C12H12N2Se2 (P-1), at 3 GPa by r2SCAN+rVV10 -> mean electron mass 1.47 electron masses
Cd2PbSSe2 (Cm, monoclinic) by LDA (remark: doubtful) -> mean electron mass 0.58 electron masses
RbLiGeF6 (P312) by PBEsol+D3 -> mean electron mass 0.79 electron masses
CsNa2P (R-3m), on the lattice of CsNa2As by PBEsol (remark: doubtful: the gap is so narrow that the bands may be inverted) -> mean electron mass 0.08 electron masses
Cs2F6NNa (Fm-3m, cubic) by r2SCAN -> mean electron mass 1.64 electron masses
CaS4Sr3 (P4/mmm, tetragonal) by r2SCAN (remark: doubtful) -> mean electron mass 0.42 electron masses
Br4ITl5 (C2/m, monoclinic) by r2SCAN (remark: doubtful) -> mean electron mass 0.33 electron masses
Ga2SSe (P2/m, monoclinic), +0.5% uniaxial strain parallel to [010] by AK13 -> mean electron mass 0.48 electron masses